Calculated properties

Compound	Method	Remark	φ_Bp [eV]
Ga3Ti electrode on Al2O3	r²SCAN with HSE06 band edges	a learned potential made the glass; doubtful	4.26